Computed values

| formula | space group | case | theory | remark | surface energy [J/m²] |
|---|---|---|---|---|---|
| NiAs-type NiTe (112̄0) surface | - | 9.9 Å thin film | DFT (PBE) | doubtful: it includes the strain energy of another functional's geometry | 0.5 |
| Hf₅C₂N₃ (1 0 0) surface | No. 166 | 11.1 Å thin film | DFT (PBE) | - | 3.4 |
| NbTi₂Hf₂N₅ (0 1 0) surface | No. 44 | 4.4 Å thin film | DFT (PBEsol) | - | 1.6 |
| MgCu3 | R-3m | (11-20) surface, 8.1 Å film | revPBE | doubtful: it includes the strain energy of another functional's geometry | 1.0 |
| layered LiCoO2 | R-3m | (11-20) surface, 7.0 Å film | SevenNet-l3i5 (machine-learned potential) | - | 1.3 |
| Ga₃InAl₂Sb₆ (0 1 0) surface | No. 8 | 19.7 Å thin film | DFT (PBEsol) | - | 0.6 |
| WSiC₂ (112̄0) surface | No. 156 | 9.3 Å thin film | DFT-LDA | doubtful: it includes the strain energy of another functional's geometry | 2.3 |
| Fe₂Mn (0 0 1) surface | No. 69 | 17.8 Å thin film | PET-OMat-S (machine-learned potential) | - | 2.5 |
| Pd₂CoMn (1 1 0) surface | No. 47 | 4.4 Å thin film | DFT (PBE) | - | 1.4 |
| In₂NAs (112̄0) surface | No. 160 | 3.9 Å thin film | SevenNet-0 (machine-learned potential) | - | 0.3 |
| Ba3Al2Si2 | Immm | (010) surface, 12.5 Å film | MACE-MPA-0 (machine-learned potential) | - | 0.6 |
| AlCuCo (1 1 0) surface | No. 216 | 3.9 Å thin film | MACE-MPA-0 (machine-learned potential) | - | 1.1 |
| HgZn₂Mg₃O₆ (1 0 0) surface | No. 5 | 9.8 Å thin film | PET-OMAD-S+D3(BJ) (machine-learned potential) | - | 1.5 |
| InAl2AsSb2 | I-4m2 | (100) surface, 8.6 Å film | MACE-MPA-0 (machine-learned potential) | - | 0.4 |
| HfSiO₄ (1 1 0) surface | No. 141 | 7.0 Å thin film | PW91 | doubtful: it includes the strain energy of another functional's geometry | 1.2 |
| TiHfN (1 0 0) surface | No. 31 | 7.8 Å thin film | PET-MAD-S 1.6 (machine-learned potential) | - | 2.6 |